surface-hydroxylated α-Al$_2$O$_3$(0001) with bridge-bonded OH at an areal density of 15.3 nm⁻², band of the O-H stretch of OH bonded to two Al (2 modes per cell) at the reacting site after the step O-H* + O-SiMe2(NMe2)* → (O)2SiMe2* + HNMe2 (earlier: SiMe2(NMe2)2 binds at O-H and loses NMe2 as HNMe2), 1.4 nm² surface cell by r2SCAN+rVV10 (remark: such values missed their lab check in r2SCAN+rVV10; the product may have lower forms) -> intensity-weighted band centre (harmonic) 3859 1/cm, ν$_{anh}$ (Morse estimate) 3672 1/cm, harmonic vibrational frequency upon H-to-D isotopic substitution 2810 1/cm
hydroxylated (101) face of α-cristobalite SiO$_2$ with 4.9 OH nm⁻² present as single silanols, band of the rock of CH3 bonded to Si (mixed with the antisymmetric Si-C stretch of CH3 bonded to Si; the 3rd highest in wavenumber of 3 such; 2 modes per cell) at the reacting site before the step O-SiMe3* + SiCl4 → O-SiCl3* + SiMe3Cl (earlier: SiMe3(NMe2) binds at O-H and loses NMe2 as HNMe2), 1.6 nm² surface cell by HSE06-D3(BJ) (remark: such values missed their lab check in r2SCAN+rVV10; less sure, as it couples to atoms that were held) -> intensity-weighted band centre (harmonic) 674 1/cm